Computed values

According to r2SCAN, tetragonal Pd12VZr3 (P4/mmm) has a log moment slope with log volume of 0.89 and a hydrostatic bulk modulus of 183 GPa.
According to r2SCAN, tetragonal Al5CoMn4 (P4/mmm) has a log moment slope with log volume of 1.52 and a hydrostatic bulk modulus of 97.1 GPa.
At the r2SCAN level, orthorhombic RuCr (Cmmm) shows a log moment slope with log volume of 3.78 and a hydrostatic bulk modulus of 198 GPa.
According to r2SCAN, orthorhombic Ni5Co (Amm2) has a log moment slope with log volume of 0.59 and a hydrostatic bulk modulus of 222 GPa.
According to r2SCAN, tetragonal Ti2BaAs2O (P4/mmm) has a log moment slope with log volume of 2.19 and a hydrostatic bulk modulus of 74.2 GPa.
According to r2SCAN, orthorhombic Mn5Si (Cmmm) has a log moment slope with log volume of 0.95 and a hydrostatic bulk modulus of 91.5 GPa.
According to r2SCAN, cubic Co21V2B6 (Fm-3m) has a log moment slope with log volume of 1.92 and a hydrostatic bulk modulus of 234 GPa.
According to r2SCAN, orthorhombic AlFe2Sc2 (Immm) has a log moment slope with log volume of 1.41 and a hydrostatic bulk modulus of 83.7 GPa.
At the r2SCAN level, rhombohedral Al8TiLa3 (R3m) shows a log moment slope with log volume of 1.40 and a hydrostatic bulk modulus of 73.2 GPa.
At the r2SCAN level, MnPdCu2 (P4/mmm) shows a log moment slope with log volume of 0.15 and a hydrostatic bulk modulus of 150 GPa.
At the r2SCAN level, Sc2NiGe2 (C2/m) shows a log moment slope with log volume of 0.27 and a hydrostatic bulk modulus of 114 GPa.
At the r2SCAN level, hexagonal AgEuP (P6_3/mmc) shows a log moment slope with log volume of 0.02 and a hydrostatic bulk modulus of 61.7 GPa.
According to r2SCAN, tetragonal Pt5FeP (P4/mmm) has a log moment slope with log volume of 0.22 and a hydrostatic bulk modulus of 240 GPa.
According to r2SCAN, orthorhombic EuSi6 (Cmcm) has a log moment slope with log volume of 0.07 and a hydrostatic bulk modulus of 82.5 GPa.
At the r2SCAN level, cubic Cu6LuO8 (Fm-3m) shows a log moment slope with log volume of 0.49 and a hydrostatic bulk modulus of 148 GPa.
At the r2SCAN level, V5Fe4Zn (P4/mmm) shows a log moment slope with log volume of 1.66 and a hydrostatic bulk modulus of 122 GPa.
At the r2SCAN level, orthorhombic Cu2Eu (Imma) shows a log moment slope with log volume of 0.00 and a hydrostatic bulk modulus of 59.8 GPa.
At the r2SCAN level, tetragonal InPtNi2 (P4/mmm) shows a log moment slope with log volume of 1.67 and a hydrostatic bulk modulus of 184 GPa.
At the r2SCAN level, SmCo9Si2 (I41/amd) (remark: 4f moments left out) shows a log moment slope with log volume of 1.11 and a hydrostatic bulk modulus of 158 GPa.
According to r2SCAN, tetragonal Ni3MnSr2Ge4 (P-4m2) has a log moment slope with log volume of 0.55 and a hydrostatic bulk modulus of 85.7 GPa.
According to r2SCAN, orthorhombic IrRhNiTa (Pmmm) has a log moment slope with log volume of 2.06 and a hydrostatic bulk modulus of 283 GPa.
At the r2SCAN level, Fe2NiPt3 (Cmmm) shows a log moment slope with log volume of 0.56 and a hydrostatic bulk modulus of 220 GPa.
According to r2SCAN, orthorhombic Pt2CoNb (Pmmn) has a log moment slope with log volume of 0.83 and a hydrostatic bulk modulus of 242 GPa.
According to r2SCAN, monoclinic Sn3Co2 (C2/c) has a log moment slope with log volume of 5.18 and a hydrostatic bulk modulus of 88.6 GPa.